Computed values

CdHg$_3$Zn$_3$Te$_7$ in R3m, No. 160, neutral Hg antisite on the Zn site (Hg$_\text{Zn}$) (site 3 of 3), 42-atom supercell, elemental reference states by DFT-r2SCAN -> E$_{form}$ 0.64 eV
HfCuAl$_5$ in P4/mmm, No. 123, neutral B in an interstitial position (B$_\text{i}$), 28-atom supercell, elemental reference states by optB88-vdW (remark: doubtful: it includes the strain energy of another functional's geometry) -> E$_{form}$ 1.12 eV
MgPtAl in Pnma, No. 62, neutral Al self-interstitial (Al$_\text{i}$), 24-atom supercell, elemental reference states by r²SCAN+rVV10 (remark: doubtful: it includes the strain energy of another functional's geometry) -> E$_{form}$ 1.71 eV
Sr$_8$Sb$_5$Te in I$\bar{4}$, No. 82, neutral missing Sb atom (V$_\text{Sb}$) (site 2 of 2), 28-atom supercell, elemental reference states by DFT-PBEsol -> E$_{form}$ 1.59 eV
Sc$_2$MnPt$_9$ in P4/mmm, No. 123, neutral Mn antisite on the Pt site (Mn$_\text{Pt}$) (site 1 of 4), 24-atom supercell, elemental reference states by PET-OMat-S (machine-learned potential) -> E$_{form}$ 0.01 eV
Ni$_6$Sb in P4/mmm, No. 123, neutral Ni antisite on the Sb site (Ni$_\text{Sb}$), antimony-rich, 28 atoms/cell by DFT (LDA) (remark: doubtful: it includes the strain energy of another functional's geometry) -> E$_{form}$ 2.53 eV
Nb$_{10}$Ga$_3$Sn$_3$ in P1, No. 1, neutral missing Nb atom (V$_\text{Nb}$) (site 5 of 6), 32-atom supercell, elemental reference states by DFT-r2SCAN -> E$_{form}$ 1.84 eV
Sn$_4$S$_6$SeTe in Cm, No. 8, neutral missing S atom (V$_\text{S}$) (site 4 of 4), 24-atom supercell, elemental reference states by LAK (remark: doubtful: it includes the strain energy of another functional's geometry) -> E$_{form}$ 1.66 eV
MgCo$_6$GaC$_2$ in Fm$\bar{3}$m, No. 225, neutral missing Ga atom (V$_\text{Ga}$), 40-atom supercell, elemental reference states by N12 (remark: doubtful: it includes the strain energy of another functional's geometry) -> E$_{form}$ 3.86 eV
SnSi$_3$ in P$\bar{4}$m2, No. 115, neutral missing Si atom (V$_\text{Si}$) (next to 2 Si and 2 Sn), silicon-rich, 32 atoms/cell by rSCAN (remark: doubtful: it includes the strain energy of another functional's geometry) -> E$_{form}$ 1.99 eV
BaAgCuSb2 in P4/nmm, neutral Sb vacancy (4-fold site), 30-atom cell, from the pure elements by DFT (LDA) (remark: doubtful: it includes the strain energy of another functional's geometry) -> E$_{form}$ 1.49 eV
In$_4$Ga$_3$AlP$_8$ in Cm, No. 8, neutral missing P atom (V$_\text{P}$) (next to 1 Al and 3 In), 32-atom supercell, elemental reference states by DFT-PBEsol (remark: doubtful) -> E$_{form}$ 2.44 eV
Hf2Ta3NbC6 in P-1, neutral C interstitial, 24-atom cell, from the pure elements by DFT-HSE06 (remark: doubtful: it includes the strain energy of another functional's geometry) -> E$_{form}$ 5.51 eV
TiSi2C3 in Cm, neutral C interstitial, 48-atom cell, from the pure elements by DFT-HSE06 -> E$_{form}$ 1.83 eV
HfZr5N6 in P-6m2, neutral Zr vacancy (site 3 of 3), 48-atom cell, from the pure elements by BEEF-vdW (remark: doubtful: it includes the strain energy of another functional's geometry) -> E$_{form}$ 3.99 eV
Mg2HgZn3Te6 in P3m1, neutral Zn-on-Mg antisite (site 2 of 2), 36-atom cell, from the pure elements by DFT-PBEsol -> E$_{form}$ 0.82 eV